Simulation summary

- orthorhombic FrMgAlF6 [No. 74]: r2SCAN meta-GGA density of states effective mass for electrons 0.44 m0, NC (300 K) 7.3e+18 cm⁻³, ΔE to next CB 2.21 eV, hole eff. mass 17 m0, hole DOS effective mass 22 m0, VB effective density of states at 300 K 2.6e+21 cm⁻³
- RbBaPaSe4 [I4mm]: r2SCAN+rVV10 density of states effective mass for electrons 9.7 m0, NC (300 K) 7.5e+20 cm⁻³, ΔE to next CB 0.00 eV, hole eff. mass 0.75 m0, hole DOS effective mass 1.2 m0, VB effective density of states at 300 K 3.4e+19 cm⁻³
- RbLuMnSe3 [Cmcm]: r2SCAN+rVV10 density of states effective mass for electrons 6.2 m0, NC (300 K) 3.9e+20 cm⁻³, separation between the lowest conduction band and the next one of the same spin 0.01 eV, hole eff. mass 2.5 m0, hole DOS effective mass 5.0 m0, VB effective density of states at 300 K 2.8e+20 cm⁻³
- triclinic MgFe2(PO4)2(OH)2·8H2O [No. 2]: r2SCAN+U density of states effective mass for electrons 21 m0, NC (300 K) 2.5e+21 cm⁻³, separation between the lowest conduction band and the next one of the same spin 0.04 eV, hole eff. mass 3.0 m0, hole DOS effective mass 5.9 m0, VB effective density of states at 300 K 3.6e+20 cm⁻³
- Tl2Sc2ZrSe6 [C2/m]: r2SCAN+rVV10 density of states effective mass for electrons 2.7 m0, NC (300 K) 1.1e+20 cm⁻³, ΔE to next CB 0.23 eV, hole eff. mass 0.41 m0, hole DOS effective mass 0.53 m0, VB effective density of states at 300 K 9.6e+18 cm⁻³
- orthorhombic NbVO5 [No. 62]: r2SCAN meta-GGA density of states effective mass for electrons 1.0 m0, NC (300 K) 2.5e+19 cm⁻³, ΔE to next CB 0.00 eV, hole eff. mass 2.7 m0, hole DOS effective mass 5.2 m0, VB effective density of states at 300 K 3e+20 cm⁻³
- triclinic C7H19CoN12 [No. 2]: r2SCAN+rVV10 density of states effective mass for electrons 13 m0, NC (300 K) 1.1e+21 cm⁻³, ΔE to next CB 0.00 eV, hole DOS effective mass 14 m0, VB effective density of states at 300 K 1.3e+21 cm⁻³, energy separation ΔE to the next valence band 0.04 eV
- orthorhombic CsLi2Cd2F7 [No. 44]: r2SCAN meta-GGA density of states effective mass for electrons 0.51 m0, NC (300 K) 9e+18 cm⁻³, ΔE to next CB 1.76 eV, hole eff. mass 1.2 m0, hole DOS effective mass 3.8 m0, VB effective density of states at 300 K 1.8e+20 cm⁻³
- cubic Rb2KScI6 [No. 225]: r2SCAN+rVV10 density of states effective mass for electrons 8.1 m0, NC (300 K) 5.8e+20 cm⁻³, ΔE to next CB 0.00 eV, hole eff. mass 1.5 m0, hole DOS effective mass 5.9 m0, VB effective density of states at 300 K 3.6e+20 cm⁻³
- monoclinic MnAs2S4 [No. 12]: r2SCAN+rVV10 density of states effective mass for electrons 1.1 m0, NC (300 K) 3.1e+19 cm⁻³, separation between the lowest conduction band and the next one of the same spin 0.03 eV, hole eff. mass 2.4 m0, hole DOS effective mass 4.4 m0, VB effective density of states at 300 K 2.3e+20 cm⁻³
- tetragonal Cs2PbCl2F2 [No. 139]: r2SCAN+rVV10 density of states effective mass for electrons 1.0 m0, NC (300 K) 2.6e+19 cm⁻³, ΔE to next CB 0.06 eV, hole eff. mass 0.74 m0, hole DOS effective mass 1.8 m0, VB effective density of states at 300 K 5.9e+19 cm⁻³
- tetragonal NaSbCl2F4 [No. 84]: r2SCAN meta-GGA density of states effective mass for electrons 0.95 m0, NC (300 K) 2.3e+19 cm⁻³, ΔE to next CB 0.15 eV, hole eff. mass 6.5 m0, hole DOS effective mass 11 m0, VB effective density of states at 300 K 9.7e+20 cm⁻³
- LaNdH2I4 [P-6m2]: r2SCAN+rVV10 density of states effective mass for electrons 2.5 m0, NC (300 K) 9.8e+19 cm⁻³, ΔE to next CB 0.32 eV, hole eff. mass 2.3 m0, hole DOS effective mass 3.5 m0, VB effective density of states at 300 K 1.7e+20 cm⁻³
- monoclinic Rb4Be3O5 [No. 15]: r2SCAN meta-GGA density of states effective mass for electrons 0.45 m0, NC (300 K) 7.6e+18 cm⁻³, ΔE to next CB 1.30 eV, hole eff. mass 14 m0, hole DOS effective mass 16 m0, VB effective density of states at 300 K 1.6e+21 cm⁻³
- triclinic Fe4O5F3 [No. 2]: r2SCAN+U density of states effective mass for electrons 1.5 m0, NC (300 K) 4.5e+19 cm⁻³, separation between the lowest conduction band and the next one of the same spin 0.57 eV, exchange splitting between the conduction band minima of the two spin channels 1.26 eV, hole eff. mass 2.2 m0, hole DOS effective mass 3.0 m0
- monoclinic PmYCl3 [No. 12]: r2SCAN+rVV10 density of states effective mass for electrons 4.0 m0, NC (300 K) 2e+20 cm⁻³, ΔE to next CB 0.06 eV, hole eff. mass 2.4 m0, hole DOS effective mass 5.6 m0, VB effective density of states at 300 K 3.3e+20 cm⁻³
- monoclinic Rb3Na2NpO6 [No. 12]: r2SCAN meta-GGA density of states effective mass for electrons 44 m0, NC (300 K) 7.3e+21 cm⁻³, ΔE to next CB 0.87 eV, hole eff. mass 4.9 m0, hole DOS effective mass 10 m0, VB effective density of states at 300 K 8.5e+20 cm⁻³
- orthorhombic AgScSnS3 [No. 63]: r2SCAN meta-GGA density of states effective mass for electrons 2.4 m0, NC (300 K) 9.4e+19 cm⁻³, ΔE to next CB 0.00 eV, hole eff. mass 0.74 m0, hole DOS effective mass 1.3 m0, VB effective density of states at 300 K 3.6e+19 cm⁻³
- monoclinic C12H16N2O4S2 [No. 4]: r2SCAN+rVV10 density of states effective mass for electrons 9.1 m0, NC (300 K) 6.8e+20 cm⁻³, ΔE to next CB 0.02 eV, hole eff. mass 45 m0, hole DOS effective mass 20 m0, VB effective density of states at 300 K 2.3e+21 cm⁻³
- orthorhombic NaHF2 (sodium bifluoride) [No. 58]: r2SCAN meta-GGA density of states effective mass for electrons 0.60 m0, NC (300 K) 1.2e+19 cm⁻³, ΔE to next CB 4.51 eV, hole eff. mass 13 m0, hole DOS effective mass 30 m0, VB effective density of states at 300 K 4.1e+21 cm⁻³
- C10H20CuN2O4 [P1]: r2SCAN+rVV10 density of states effective mass for electrons 11 m0, NC (300 K) 9.4e+20 cm⁻³, separation between the lowest conduction band and the next one of the same spin 2.21 eV, exchange splitting between the conduction band minima of the two spin channels 2.24 eV, hole eff. mass 12 m0, hole DOS effective mass 5.4 m0
- monoclinic BiFeCr2O8 [No. 12]: r2SCAN+U density of states effective mass for electrons 2.3 m0, NC (300 K) 8.8e+19 cm⁻³, separation between the lowest conduction band and the next one of the same spin 0.42 eV, exchange splitting between the conduction band minima of the two spin channels 0.72 eV, hole eff. mass 1.5 m0, hole DOS effective mass 1.6 m0
- trigonal YAc3P2N6 [No. 164]: r2SCAN meta-GGA density of states effective mass for electrons 1.1 m0, NC (300 K) 2.9e+19 cm⁻³, ΔE to next CB 1.11 eV, hole eff. mass 1.6 m0, hole DOS effective mass 1.8 m0, VB effective density of states at 300 K 6.3e+19 cm⁻³
- rhombohedral Ca3Fe2(SeO3)6 [No. 167]: r2SCAN+U density of states effective mass for electrons 25 m0, NC (300 K) 3.1e+21 cm⁻³, separation between the lowest conduction band and the next one of the same spin 0.00 eV, exchange splitting between the conduction band minima of the two spin channels 0.16 eV, hole eff. mass 15 m0, hole DOS effective mass 14 m0